r²SCAN+U+rVV10 run on Cl3 Na1 Ti1 in Pnma finished: formation energy = -1.94 eV per atom
hybrid DFT (HSE06) run on F6 K2 Ni1 Pd1 in P4/mmm finished: magnetic moment = 0.00 μB per atom
r²SCAN+U run on Fe1 O6 Y2 Zn1 in P21/c finished: density = 5.84 g/cm³, energy above competing phases = 31 meV/atom
DFT (r2SCAN) run on ordered Ba1.5Sr7.5Ni in R3m finished: largest atomic moment = 0.14 μB, magnetisation = 0.01 T
DFT (r2SCAN) run on Ti8Co16Ga3Ge4C2 in I4/mmm finished: density = 7.88 g/cm³, energy above competing phases = 94 meV/atom, cohesive energy = 5.02 eV/atom, states at Fermi level = 0.26 per eV per atom
DFT (r2SCAN) run on Nb1 Sc1 Se4 in P2/m finished: computed band gap = 0.00 eV
hybrid DFT (HSE06) run on ordered Cs0.5K0.5CdCl3 in Fm-3m finished: computed least direct gap = 3.22 eV
DFT (r2SCAN) run on Cd1 Cu2 O2 in I41/amd finished: formation energy = -0.71 eV per atom
DFT (r2SCAN) run on Co1 Zr2 in I4/mcm finished: size of the spin polarisation at Fermi level = 15 %
DFT-PBE run on F2 Pb1 in P4/nmm finished: density = 8.28 g/cm³, energy above competing phases = 60 meV/atom, cohesive energy = 4.06 eV/atom; vs measured: F2 Pb1 (phase not stated): density = 8.37 g/cm³ (given as specific gravity), cohesive energy = 244.2 kcal/mol (experimental atomization energy per formula unit)
DFT (r2SCAN) run on ZnMnO2 in R-3m finished: largest atomic moment = 4.18 μB, magnetisation = 0.00 T, lead of parallel spins over the best other order = -55 meV per magnetic atom
DFT (r2SCAN) run on BaPdAs2 in Cmcm finished: density = 6.92 g/cm³, energy above competing phases = -23 meV/atom, cohesive energy = 3.89 eV/atom, states at Fermi level = 0.30 per eV per atom
DFT (r2SCAN) run on Mo1 O5 Si1 in P4/nmm finished: volume = 12.3 Å³ per atom
DFT-PBE run on Co4 La1 Mn3 O12 in Im-3 finished: magnetic moment = 0.00 μB per atom
r²SCAN+rVV10 run on Cs1 Fe1 I3 in P63/mmc finished: formation energy = -0.93 eV per atom
r²SCAN+rVV10 run on GdHSe2 in Cmc21 finished: magnetic moment = 0.00 μB per atom
DFT (r2SCAN) run on N1 V1 in P63/mmc finished: density = 6.38 g/cm³, energy above competing phases = 101 meV/atom, cohesive energy = 5.98 eV/atom, states at Fermi level = 0.31 per eV per atom; vs measured: N1 V1 (NaCl type, Fm-3m): cohesive energy = 6.34 eV per atom; N1 V1 (face-centred cubic, Fm-3m): density = 6.1 g/cm³
r²SCAN+rVV10 run on Br1 I1 La1 in P63mc finished: density = 5.17 g/cm³, energy above competing phases = 17 meV/atom, cohesive energy = 4.24 eV/atom
hybrid DFT (HSE06) run on LiAlS2 in Pmc21 finished: volume = 19.7 Å³ per atom
DFT-PBE run on B3 LiCl finished: density = 1.68 g/cm³, energy above competing phases = -1873 meV/atom, cohesive energy = 3.39 eV/atom; vs measured: LiCl (Fm-3m): cohesive energy = 3.65 eV per atom (from formation heats); LiCl (rock-salt, Fm-3m): density = 2.07 g/cm³
DFT (r2SCAN) run on Cs2MgSn in Cmcm, no spin finished: computed least direct gap = 0.54 eV
an optimally tuned hybrid (PBE-based) run on Br6 Cs2 Th1 in Fm-3m finished: tuned share of exact exchange at short range = 47.3 %, spread of the Wannier function that it's tuned on = 2.11 Å²
r²SCAN+D4 run on SOCl2·H2O in P21 finished: volume = 17.5 Å³ per atom
DFT (r2SCAN) run on Si3 W5 in I4/mcm finished: formation energy = -0.16 eV per atom; vs measured: formation enthalpy = -195 kJ/mol (tetragonal, 298 K)